amorphous oxide of In and Zn in the atomic ratio 1:1, 12 O atoms (those within 4 Å of the defect) at an O vacancy (charge +2; the missing O was bonded to 1 In and 3 Zn; nearest metals Zn at 2.3 Å, Zn at 2.3 Å, Zn at 2.5 Å, In at 2.5 Å and Zn at 3.0 Å) / DFT-r2SCAN (remark: not checked against measurements; a learned potential made the glass; without the cell's charged background, about 0.2 eV higher per unit of positive charge) / initial-state contribution to the mean oxygen 1s binding-energy shift from the same atoms in the absence of the defect 0.42 eV
amorphous oxide of In and Ga in the atomic ratio 1:5, 19 O atoms (those within 4 Å of the defect) at an O vacancy holding one H (charge -1; as H on metal; the missing O was bonded to 3 Ga; nearest metals Ga at 1.6 Å, In at 1.8 Å, Ga at 2.1 Å, Ga at 3.1 Å and Ga at 3.4 Å) / DFT-r2SCAN (remark: not checked against measurements; a learned potential made the glass; metals trap two of the electrons, and in HSE06 such forms are almost never as stable as charge +1; without the cell's charged background, about 0.2 eV higher per unit of positive charge) / initial-state contribution to the mean oxygen 1s binding-energy shift from the same atoms in the absence of the defect -0.12 eV
orthorhombic HfO2(100)/amorphous SiO2 stack, model's 57 O atoms bonded to two Si in the amorphous SiO2 in a stack / PBEsol on HSE06 geometries (remark: atoms' shifts narrowly missed their lab check; one small model of the interface; includes this model's interface dipole) / mean initial-state O 1s binding-energy shift (relative to the mean line inside the orthorhombic HfO2) 0.07 eV / lowest initial-state O 1s binding-energy shift (relative to the mean line inside the orthorhombic HfO2) -0.37 eV / highest initial-state O 1s binding-energy shift (relative to the mean line inside the orthorhombic HfO2) 0.58 eV
a-InGaZnO (In:Ga:Zn = 10:1:1), 12 O atoms (those within 4 Å of the defect) at an O vacancy (charge 0; the missing O was bonded to 3 In; nearest metals In at 2.0 Å, In at 2.1 Å, In at 2.3 Å, In at 2.9 Å and Zn at 3.2 Å) / DFT-r2SCAN (remark: not checked against measurements; a learned potential made the glass; it may ionize in a larger cell) / initial-state contribution to the mean oxygen 1s binding-energy shift from the same atoms in the absence of the defect 0.06 eV